Simulation summary

DFT-r2SCAN predicts that ScHfN2 (P4/mmm) has a crystal density of 9.16 g cm⁻³, an energy relative to competing phases of -7 meV atom⁻¹, a crystal binding energy relative to isolated atoms of 7.13 eV atom⁻¹ and a total DOS at the Fermi energy of 0.21 per eV per atom.